Computed values

When an In atom (bonded to 5 O; 3.96 Å from the defect) at an O vacancy holding one H (charge +1; as H on metal; the missing O was bonded to 1 In and 2 Zn; nearest metals Zn at 1.5 Å, Zn at 1.6 Å, In at 2.5 Å, Ga at 2.9 Å and Zn at 3.4 Å) in low-density a-InGaZnO4 (ρ = 5.53 g/cm³) is calculated with HSE06 on r2SCAN geometries (remark: such values missed their lab check, which had only other elements; a learned potential made the glass), the C_Q(¹¹⁵In) is 210 MHz.